Simulation summary

When Al6PdGe2 (P-62m) is calculated with PBEsol, the K0 is 89 GPa.

When Cs4SeS5 (Cm) is calculated with r2SCAN+D4, the theoretical smallest direct gap is 1.565 eV.

We ran PBEsol on TaRbF6 (Fm-3m) (-1% uniaxial strain along [001]) and found that its ⟨ε∞⟩ is 1.716, its static refractive index n(0) averaged over directions is 1.310 and its optical anisotropy Δn (ne − no) is 0.002.

We ran r2SCAN on SnGaAgSe4 (I-4) and found that its ΔHf is -0.49 eV atom⁻¹.

When AlPt2Co2 (C2/m) is calculated with LDA+SOC, the magnetic moment per atom is 0.57 μ_B/atom.

We ran LDA on Pb4F4I3Br (I4mm) (remark: doubtful: it includes the strain energy of another functional's geometry) and found that its ΔHf is -1.77 eV atom⁻¹.

When BeMgPH (P3m1) is calculated with LDA, the ΔHf is -0.39 eV atom⁻¹.

When SnY3C (Pm-3m) is calculated with AM05, the ΔHf is -0.71 eV atom⁻¹.

We ran r2SCAN on GaAuNi2 (P4/mmm) and found that its lattice parameter along the a axis is 3.804 Å, its c-axis lattice parameter is 3.571 Å, its volumetric mass density is 12.34 g cm⁻³ and its mean nearest-neighbour distance is 2.609 Å.

We ran HSEsol on CoFe4Cr (F-43m) (on the lattice of CrFe4Pd) and found that its magnetic moment per atom is 2.85 μ_B/atom.

When ZnAg2Pd2 (I4/mmm) is calculated with HSE06, the K0 is 117 GPa.

We ran HSE06+D3(BJ) on alpha-Bi2SeO5 (+0.8% biaxial strain in the (100) plane) and found that its theoretical band-gap energy is 4.05 eV.

When ScBrI2 (C2/m) (at 1.5 GPa) is calculated with r2SCAN+D3(BJ), the wavenumber of the lowest-lying optical phonon at the Brillouin zone centre (negative if imaginary) is 43.18 1/cm.

We ran r2SCAN on KCoO2 (P4/nmm) (+2% biaxial strain in the (001) plane, other dimensions held) (remark: not the ground state) and found that its magnetic moment per atom is 1.00 μ_B/atom.

We ran AM05 on Au2TeS (Cmc2_1) (remark: doubtful: it relaxed to a cell whose proportions differ from the given one's by over 8%) and found that its ΔHf is 0.21 eV atom⁻¹.

We ran PET-OMat-S (machine-learned potential) on SiCN2 (Pmn21) and found that its shear modulus (VRH average) is 161.8 GPa, its Young's modulus (Voigt–Reuss–Hill average) is 395.7 GPa, its maximum phonon frequency at Γ (simulation cell) is 1145 1/cm, its enthalpy of mixing ΔH_mix from the Pnnm end members CN and SiN is 237.3 meV atom⁻¹, its Voigt-Reuss-Hill Poisson ratio ν_VRH is 0.223 and its longitudinal sound speed in the polycrystalline material is 12.12 km s⁻¹.

When GaAgHf (P-6m2) is calculated with PBEsol, the wavenumber of the lowest-lying optical phonon at the Brillouin zone centre (negative if imaginary) is 85.02 1/cm.

When elpasolite YNaCs2Cl6 is calculated with HSE06@PBE, the theoretical band-gap energy is 6.70 eV.

When AgHf2 (I4/mmm) is calculated with r2SCAN, the ΔHf is -0.11 eV atom⁻¹.

When ScSbSe (I4/mmm) is calculated with WC, the theoretical band-gap energy is 0.00 eV.

When In2Ni4Ti4SbAs (I-4) is calculated with r2SCAN, the ΔHf is -0.58 eV atom⁻¹.

When cubic perovskite SrFeO3 (Pm-3m) is calculated with vdW-DF, the volume per atom is 11.8 A^3/atom.

We ran LDA on Au2Cr (Fmmm) and found that its volume per atom is 15.4 A^3/atom.

We ran PET-OMat-S (machine-learned potential) on AgSi (P2_1/m) and found that its volume per atom is 17.8 A^3/atom.